First-principles data

compound & symmetry & system & method & remark & result & expt. \\
\hline
α-Si$_{3}$N$_{4}$ & - & biaxially strained by -1.5% in the (11$\bar{2}$0) plane & GFN1-xTB (tight binding) & doubtful & hole mass (harmonic mean over directions) 2.350 m_e & - \\
Be$_{3}$HgS$_{2}$Se$_{2}$ & No. 160 & - & DFT (PBEsol) & - & density 5.197 g/cm³; mean distance to the nearest neighbour 2.186 Å; lattice constant a 3.650 Å; lattice constant c 37.36 Å; mean distance from the Hg site to its 4 nearest neighbours 2.588 Å & - \\
Sr2SnTiO6 & Fm-3m & - & rigid-ion Morse (force field) & - & energy relative to the P4/mmm structure -8.39 meV/atom & - \\
AlSb & No. 8 & space group Cm before optimization & PET-MAD-S 1.6 (machine-learned potential) & - & energy of formation 0.12 eV/atom & AlSb (cubic, F-43m): formation enthalpy = -50.2 kJ/mol (298 K) \\